DFT results

The Mo–Al complex (Mo_In–Al_In) in bixbyite indium oxide (charge +1, spin 1, on the In site with 6 O at a mean 2.18 Å and the In site with 6 O at a mean 2.19 Å, about C1 symmetry, nucleus: In with 6 O at 2.13 to 2.26 Å, 3.39 Å from the atom with the most spin) was studied in r²SCAN on HSE06 geometries, where its e²Qq/h of ¹¹⁵In equals 129 MHz and its site spin magnetisation (Voronoi-cell integration) equals 0.011 electrons.